First-principles data

We ran r2SCAN-D4/SMD//B3LYP-D4 with no outer waters and a literature proton hydration energy on the aqueous equilibrium [AuCl(H2O)3]²⁺ ⇌ [AuCl(OH)(H2O)2]⁺ + H⁺ (remark: the same calculation in ωB97M-V/SMD missed its lab check; the method's mean absolute error on like measurements is 4.0 log units) and found that its pKa (25 °C) is -15.6. When the reversible dissociation of C₆H₆O(aq) to C₆H₅O⁻(aq) and H⁺(aq) (ligand, in any protonation state: phenolate) is calculated with PBE0-D3(BJ)/SMD//B3LYP-D4 with no outer waters and a literature proton hydration energy (remark: the same calculation in ωB97M-V/SMD missed its lab check; the method's mean absolute error on like measurements is 3.8 log units), the pKa (25 °C) is 16.4. When the reaction [MgF(H₂O)₅]⁺(aq) ⇌ [MgF(OH)(H₂O)₄](aq) + H⁺(aq) is calculated with PBE0-D3(BJ)/SMD//B3LYP-D4 with no outer waters and a literature proton hydration energy (remark: the same calculation in ωB97M-V/SMD missed its lab check; the method's mean absolute error on like measurements is 4.1 log units), the pKa (25 °C) is 16.2. We ran PBE0-D3(BJ)/SMD//B3LYP-D4 with no outer waters and a literature proton hydration energy on [TeO(OH)₅]⁻ = [TeO₂(OH)₄]²⁻ + H⁺ (aqueous) (remark: the same calculation in ωB97M-V/SMD missed its lab check; the method's mean absolute error on like measurements is 4.1 log units) and found that its pKa (25 °C) is 17.0. When the dissociation of aqueous [TiF₂(OH)₂(H₂O)₂] into H⁺ and [TiF₂(OH)₃(H₂O)]⁻ is calculated with PBE0-D3(BJ)/SMD//B3LYP-D4 with 12 explicit outer waters (remark: the same calculation in ωB97M-V/SMD missed its lab check; the method's mean absolute error on like measurements is 2.2 log units), the pKa (25 °C) is 5.9. We ran DLPNO-CCSD(T)/CBS//B3LYP-D4 plus ωB97M-V/SMD solvation with no outer waters and a literature proton hydration energy on [TaOCl(OH)₃(H₂O)]⁻ = [TaOCl(OH)₄]²⁻ + H⁺ (aqueous) (remark: the same calculation in ωB97M-V/SMD missed its lab check; the method's mean absolute error on like measurements is 4.4 log units) and found that its pKa (25 °C) is 9.3. When [Bi(C₂H₃N₃)(H₂O)₇]³⁺(aq) ⇌ [Bi(C₂H₃N₃)(OH)(H₂O)₆]²⁺(aq) + H⁺(aq) (ligand, in any protonation state: 1,2,4-triazole) is calculated with PBE0-D3(BJ)/SMD//B3LYP-D4 with 12 explicit outer waters (remark: the same calculation in ωB97M-V/SMD missed its lab check; the method's mean absolute error on like measurements is 2.2 log units), the pKa (25 °C) is -0.2. We ran PBE0-D3(BJ)/SMD//B3LYP-D4 with 12 explicit outer waters on the dissociation of aqueous [Ni(C₃H₂O₄)(H₂O)₄] into H⁺ and [Ni(C₃H₂O₄)(OH)(H₂O)₃]⁻ (ligand, in any protonation state: malonate) (remark: the same calculation in ωB97M-V/SMD missed its lab check; the method's mean absolute error on like measurements is 2.2 log units) and found that its pKa (25 °C) is 7.9. We ran PBE0-D3(BJ)/SMD//B3LYP-D4 with no outer waters and a literature proton hydration energy on the dissociation of aqueous [NbO(C₂H₄NO₂)(OH)₂(H₂O)] into H⁺ and [NbO(C₂H₄NO₂)(OH)₃]⁻ (ligand, in any protonation state: glycinate) (remark: the same calculation in ωB97M-V/SMD missed its lab check; the method's mean absolute error on like measurements is 4.1 log units) and found that its pKa (25 °C) is 9.8. We ran ωB97M-V/SMD//B3LYP-D4 with no outer waters and a literature proton hydration energy on [MoO₂(H₂O)₄]²⁺(aq) ⇌ [MoO₂(OH)(H₂O)₃]⁺(aq) + H⁺(aq) (remark: this method missed its lab check; the method's mean absolute error on like measurements is 4.1 log units) and found that its pKa (25 °C) is -13.6 and its Δ_rG⦵(25 °C) is -77.9 kJ mol⁻¹. We ran DLPNO-CCSD(T)/CBS//B3LYP-D4 plus ωB97M-V/SMD solvation with no outer waters and a literature proton hydration energy on the aqueous equilibrium C5H2F6O2 ⇌ C5HF6O2⁻ + H⁺ (ligand, in any protonation state: hexafluoroacetylacetonate) (remark: the same calculation in ωB97M-V/SMD missed its lab check; the method's mean absolute error on like measurements is 3.2 log units) and found that its pKa (25 °C) is 2.0. When the reaction [Ru(OH)₃(H₂O)₃]⁺(aq) ⇌ [Ru(OH)₄(H₂O)₂](aq) + H⁺(aq) is calculated with r2SCAN-D4/SMD//B3LYP-D4 with no outer waters and a literature proton hydration energy (remark: the same calculation in ωB97M-V/SMD missed its lab check; the method's mean absolute error on like measurements is 4.0 log units), the pKa (25 °C) is 1.3.